According to r²SCAN, Co₄V₂Si₃Ge (Amm2) has a cell volume per atom of 12.9 Å^3/atom. At the mTASK level, AgCuCdSiTe₄ (I4̄) (-0.8% (001) biaxial strain) shows a computed E_g^dir of 1.288 eV. At the PBEsol level, SnGe₂Pb₂ (Imm2) shows an electronic density of states near the Fermi level (within about 0.2 eV) of 0.194 states/eV per atom. At the PBEsol+DMFT level, Ba2MnP2O8 (C2/m) (+1.6% biaxial strain in the (001) plane) shows a largest local d moment surviving at long times in the paramagnet of 4.859 μB and a max. d-shell μ_inst of 4.873 μB. At the MACE-MPA-0 (machine-learned potential) level, CaNi₂AlSi (I4̄m2) shows a lowest optical phonon frequency at Γ (imaginary shown as negative) of 132.0 1/cm. According to RPA@r²SCAN, 3R beta-CuCNS has a ΔE_f of 0.13 eV/atom. According to r²SCAN+rVV10, C₂N₄O₄S₃ (C2/c) has a computed bandgap of 1.91 eV. According to MS0, In₃GaAl₂Sb₅P (Cm) has an electron effective mass of 0.05 m_0. According to rev-vdW-DF2, Sn3Si5C6Ge2 (P3m1) (-0.8% biaxial strain in the (0001) plane) has a cell volume per atom of 14.9 Å^3/atom. At the vdW-DF2 level, Ce₂PdIn₈ (P4/mmm) shows an electronic density of states near the Fermi level (within about 0.4 eV) of 1.241 states/eV per atom, a spin polarisation of the electronic states near the Fermi level of 42.92 % and a highest spin magnetic moment among all atomic sites of 0.714 μB. At the PBEsol level, In₄Al₃P₂As₅ (R3m) shows a hole effective mass (harmonic mean over directions) of 0.134 m_0. In experiments on unstrained AgGaP2Se6 (α, orthorhombic, Pbca), the band gap is 2.6 eV. According to SG4, AgGaP₂Se₆ (P3̄1c) (+0.5% (0001) biaxial strain) has a computed E_g^dir of 0.653 eV.